{"formula": "CoAl(110) on LiCl(001) (rock salt structure)", "xc": "r2SCAN+rVV10", "remark": "this method failed a lab check: a work of adhesion's change between two substrates", "reversible work per unit area to separate the interface into two free surfaces [J/m2]": 0.26, "work of adhesion (capped at twice the metal surface energy) [J/m2]": 0.26, "angle of contact [°]": 155}
{"formula": "columbite MgNb2O6 (100) covered by orthorhombic CaNb2O4 (010)", "xc": "r2SCAN+rVV10", "work per unit area to separate the interface into two free surfaces [J/m2]": 3.01, "shortest distance across the interface [angstrom]": 2.01, "interface dipole [eV]": 0.27}
{"formula": "Fm-3m BaF2(111) on P-6m2 WN(0001)", "xc": "r2SCAN+rVV10", "remark": "this method missed its lab check", "film material's bulk static relative permittivity normal to the interface": 7.33, "electronic contribution to the film material's bulk dielectric constant along the normal": 2.30}
{"formula": "NiRu/amorphous SiO2 interface", "xc": "r²SCAN", "remark": "a learned potential made the glass", "EWF [eV]": 4.247, "workfunction of the detached gate metal [eV]": 4.516, "rigid work of separation [J/m2]": 0.750}
{"formula": "MgAg on CdZnTe2(001)", "xc": "r²SCAN", "interfacial energy σ [J/m2]": 0.11}
{"formula": "PdGe in contact with CdZnTe2 (001)", "xc": "r²SCAN", "interfacial energy σ [J/m2]": 0.48}
{"formula": "junction between NaTaO3 and Sr0.5Ca0.5Sn0.25Ti0.75O3, strained to NaTaO3 (001)", "xc": "a dielectric-dependent hybrid+SOC", "valence band lineup (NaTaO3 measured from Sr0.5Ca0.5Sn0.25Ti0.75O3) [eV]": -0.288, "theoretical bandgap of NaTaO3 [eV]": 4.481, "theoretical bandgap of Sr0.5Ca0.5Sn0.25Ti0.75O3 [eV]": 4.018}
{"formula": "LaPd5 on 4H-SiC(0001)", "xc": "r2SCAN with HSE06 band edges", "remark": "this method failed its lab check", "electron Schottky barrier [eV]": 1.48, "hole Schottky barrier [eV]": 1.65}
{"formula": "amorphous Ta2O5 on InAlAs2", "xc": "dielectric-dependent PBE0", "remark": "a learned potential made the glass; this method failed its lab check", "theoretical band-gap energy of the gate insulator [eV]": 5.679}
{"formula": "tetragonal VNi3 (001) covered by orthorhombic Y4C5 (110)", "xc": "r2SCAN+rVV10", "work per unit area to separate the interface into two free surfaces [J/m2]": 3.26, "shortest distance across the interface [angstrom]": 1.96, "interfacial contact potential [eV]": -1.09}
{"formula": "rhombohedral Al2O3 (01-12) covered by trirutile ZnSb2O6 (101)", "xc": "r2SCAN+rVV10", "work per unit area to separate the interface into two free surfaces [J/m2]": 1.54, "shortest distance across the interface [angstrom]": 1.78, "interface dipole [eV]": 0.98}
{"formula": "Sb in place of Si at the interface of PtSi(001) on Si(001)", "case": "0.84×10¹⁴ per cm²", "xc": "HSE06", "remark": "an idealized interface; the same calculation in r2SCAN failed its lab check", "Δφ_Bn, doped minus clean interface [eV]": -0.23}
{"formula": "cubic CdSe (110) covered by tetragonal AlInAs2 (112) [zincblende (110)], coincidence cell 2", "xc": "r2SCAN+rVV10", "reversible work per unit area to separate the interface into two free surfaces [J/m2]": 1.26, "minimum film–substrate interatomic distance [angstrom]": 2.45, "interface dipole [eV]": -0.07}
{"formula": "monolayer BiOBr on Cd(0001)", "xc": "r2SCAN+rVV10 with HSE06 band edges", "remark": "this method failed a lab check: a barrier's change between two contacts, against spectra", "hole Schottky barrier [eV]": 3.528}
{"formula": "Sn (100)/corundum-structured In2O3 (11−20) stack", "xc": "r2SCAN+rVV10", "interfacial separation [angstrom]": 1.77}
{"formula": "Ir2Si on 6H-SiC(0001)", "xc": "r2SCAN with HSE06 band edges", "remark": "this method failed its lab check", "electron Schottky barrier [eV]": 1.46, "hole Schottky barrier [eV]": 1.45}
{"formula": "Nb3Sn in contact with Ga2AsP (001)", "xc": "r²SCAN", "interfacial energy σ [J/m2]": 0.62}
{"formula": "HfRh in contact with F-terminated diamond (111)", "xc": "r2SCAN with HSE06 band edges", "remark": "this method failed its lab check", "electron Schottky barrier [eV]": 0.45, "hole Schottky barrier [eV]": 4.84}
{"formula": "rhombohedral MoS2 (0001) covered by hexagonal BeO (0001)A", "xc": "r2SCAN+rVV10", "work per unit area to separate the interface into two free surfaces [J/m2]": 0.38, "shortest distance across the interface [angstrom]": 3.02, "interface dipole [eV]": 0.07}
{"formula": "GaN/amorphous Ba0.8Ga0.2O0.94N0.1 interface", "xc": "dielectric-dependent PBE0", "remark": "a learned potential made the glass", "theoretical band-gap energy of the gate insulator [eV]": 2.946}
{"formula": "IrSn2 in contact with CdTe (001)", "xc": "r²SCAN", "interfacial energy σ [J/m2]": 0.88}
{"formula": "crystalline Al3Ti/amorphous ZrO2 interface, with 4.5 interfacial O atoms per nm²", "xc": "r²SCAN", "remark": "a learned potential made the glass", "workfunction of the detached gate metal [eV]": 4.159, "rigid work of separation [J/m2]": 2.573}
{"formula": "Re (0001)/baddeleyite-structured ZrO2 (001) stack", "xc": "r2SCAN+rVV10", "remark": "this method failed a lab check: a work of adhesion's change between two substrates", "reversible work per unit area to separate the interface into two free surfaces [J/m2]": 1.87, "work of adhesion (capped at twice the metal surface energy) [J/m2]": 1.87, "angle of contact [°]": 115}
{"formula": "crystalline W3HfC4/amorphous Al2O3 interface, with 2 interfacial O atoms per nm²", "xc": "r²SCAN", "remark": "a learned potential made the glass; this method failed its lab check", "EWF [eV]": 5.304}